Q: What does r2SCAN meta-GGA give for the Si-F complex (substitutional Si and off-center substitutional F on two Mo sites) in Mo in Im-3m (108-site cell, d_pair = 3.28 Å, site-to-site distance 3.15 Å, 2 host neighbors in common, CN(F–Mo) = 5)?
A: The change in the relaxation volume on pairing is 0.0 Å³, the largest displacement of a host atom is 0.08 Å, the Bader charge of Si is -0.59 e, the shortest Si-Mo distance is 2.70 Å, the displacement of Si off the lattice site is 0.06 Å and the Bader charge of F is -0.79 e.

Q: What does r2SCAN meta-GGA give for the substitutional-interstitial Mn-C pair (Mn on the Co site) in Co in Fm-3m (108-site cell, pair distance 3.96 Å, 1 common host neighbour, C with 6 Co neighbours, moments antiparallel)?
A: The change in the relaxation volume on pairing is 0.2 Å³, the largest displacement of a host atom is 0.12 Å, the Bader charge of Mn is 0.49 e, the shortest Mn-Co distance is 2.46 Å, the displacement of Mn off the lattice site is 0.01 Å and the Bader charge of C is -0.96 e.

Q: What does r2SCAN meta-GGA give for the substitutional-interstitial Mn-N pair (Mn on the Cu site) in Al2Cu in I4/mcm (θ-phase, 96 lattice sites per supercell, pair distance 3.87 Å, sharing 1 host neighbour, N sitting next to 4 Al atoms)?
A: The change in the relaxation volume on pairing is -0.3 Å³, the largest displacement of a host atom is 0.17 Å, the Bader charge of Mn is -1.90 e, the shortest Mn-Cu distance is 2.41 Å, the displacement of Mn off the lattice site is 0.01 Å and the Bader charge of N is -2.41 e.

Q: What does r2SCAN meta-GGA give for the Ga–O complex, with Ga substituting for Si and O sitting off-center in the Ni vacancy, in NiSi in Pnma (MnP prototype, 96-site cell, pair distance d = 1.96 Å vs 2.36 Å between their ideal sites, no host neighbors in common, O 2-fold coordinated by Si)?
A: The change in the relaxation volume on pairing is 0.6 Å³, the largest displacement of a host atom is 0.19 Å, the Bader charge of Ga is 0.69 e, the shortest Ga-Ni distance is 2.31 Å, the displacement of Ga off the lattice site is 0.41 Å and the Bader charge of O is -1.61 e.

Q: What does r2SCAN meta-GGA give for a pair of substitutional Ti and S atoms on the Ru sublattice of Ru in P63/mmc (cell with 96 lattice sites, actual separation 3.26 Å, nominal site separation 3.79 Å, 4 mutual host neighbours)?
A: The change in the relaxation volume on pairing is 0.3 Å³, the largest displacement of a host atom is 0.06 Å, the Bader charge of Ti is 1.42 e, the shortest Ti-Ru distance is 2.64 Å, the displacement of Ti off the lattice site is 0.02 Å and the Bader charge of S is -0.54 e.